Calculated properties

With r²SCAN, we obtain for Zr<sub>2</sub>FeAu [P4/mmm] a total magnetic moment per atom of 0.0 μB per atom. Calculations on TlPuSn<sub>2</sub>Br<sub>8</sub> [P2/m] with r2SCAN+rVV10 yield a minimum plutonium–bromine bond distance d<sub>min</sub> of 2.87 Å, a minimum tin–bromine bond distance d<sub>min</sub> of 2.88 Å and a minimum thallium–bromine bond distance d<sub>min</sub> of 3.21 Å. With r²SCAN, we obtain for MnPd<sub>14</sub>Al [P4/mmm] an unsigned quadrupole coupling constant (QCC) of Al of 1.41 MHz and a frequency of the uppermost Al NQR line of 0.424 MHz. With r²SCAN, we obtain for KSr(CO3)2 [C2/c] a formation energy of -2.0 eV atom⁻¹. With r2SCAN+U, we obtain for K<sub>2</sub>Cu<sub>3</sub>ZrF<sub>12</sub> [C2] an electric field gradient (EFG) V<sub>zz</sub> at potassium nuclei of 0.75 ×10²¹ V/m², an electric field gradient asymmetry η at the potassium nucleus of 0.68, an unsigned quadrupole coupling constant (QCC) of K of 1.10 MHz, a frequency of the uppermost K NQR line of 0.591 MHz, an electric field gradient (EFG) V<sub>zz</sub> at zirconium nuclei of -1.75 ×10²¹ V/m² and an electric field gradient asymmetry η at the zirconium nucleus of 0.86. Calculations on Ta<sub>6</sub>W<sub>5</sub>Ga [Immm] with r²SCAN yield an elastic shear modulus of 95.0 GPa, an elastic modulus of 252 GPa, a Poisson's ratio σ of 0.33, a mass per unit volume of 17.1 g cm⁻³, a bulk modulus (K) of 243 GPa and a Ranganathan–Ostoja-Starzewski anisotropy index of 0.01. Calculations on SnTaS2 [P-6m2] with r²SCAN yield a N(E<sub>F</sub>) of 0.26 per eV per atom. With r2SCAN+rVV10, we obtain for TaBr<sub>4</sub>F<sub>6</sub> [P2<sub>1</sub>/c] an average Bader volume per Ta atom of 8.6 Å^3, an average Bader volume per Br atom of 29.1 Å^3 and an average Bader volume per F atom of 15.5 Å^3. Calculations on BaMg5Sb4 [P-3m1] with r2SCAN+rVV10 yield an in-plane (ab) hole effective mass of 0.84 m₀ and a m*<sub>h</sub>,∥c of 0.15 m₀. With r2SCAN+U shifted to the HSE06 gap, we obtain for CuFe<sub>5</sub>O<sub>8</sub> [F-43m] a RI (long-wavelength limit) of 2.78, a high-frequency dielectric constant of 7.75, a refractive index at 589 nm of 2.05, a photon energy hν at the 1 per micron onset of direct absorption of 1.00 eV, a calculated E<sub>onset</sub> − E<sub>g</sub> of 0.22 eV and a photon energy hν at the 10 per micron onset of direct absorption of 1.46 eV. Calculations on Pd5CuAu6 [Immm] with r²SCAN yield an ε<sub>2</sub>^inter(0.5 eV) of 37, an ε<sub>2</sub>^inter(0.75 eV) of 28, an ε<sub>2</sub>^inter(1 eV) of 26, an ε<sub>2</sub>^inter(1.25 eV) of 24, an ε<sub>2</sub>^inter(1.5 eV) of 21 and an ε<sub>2</sub>^inter(2 eV) of 15. Calculations on ScHf<sub>5</sub>N<sub>3</sub> [C2/m] with r²SCAN (remark: metallic, and in good metals electrons carry most of the heat) yield a B/G of 2.00, a longitudinal sound velocity v<sub>L</sub> of 5.19 km s⁻¹, a shear-wave speed c<sub>s</sub> of 2.84 km s⁻¹, a mean sound speed of 3.17 km s⁻¹, a T<sub>D</sub> of 380 K and a κ<sub>L</sub>,min of 0.98 W/m·K. Calculations on Ag<sub>2</sub>Mo<sub>3</sub>Te<sub>3</sub>O<sub>16</sub> [C2] with r²SCAN yield a mass per unit volume of 5.54 g cm⁻³. With r²SCAN, we obtain for Y<sub>2</sub>CF<sub>2</sub> [P-3m1] an effective mass of electrons of 0.59 m₀. Calculations on K<sub>2</sub>Er<sub>2</sub>HfSe<sub>6</sub> [C2/m] with HSE06 (remark: 4f levels left out) yield a calculated direct gap E<sub>g</sub>^dir of 2.90 eV, a calculated fundamental gap including spin–orbit effects of 2.14 eV and a calculated lowest direct bandgap including spin-orbit interaction of 2.83 eV. With r²SCAN, we obtain for Mg<sub>4</sub>Ni [I4/m] a CIELAB lightness L* of 89, an a* coordinate in CIELAB color space of -2, a CIE b* of -2 and a chroma C* of 3.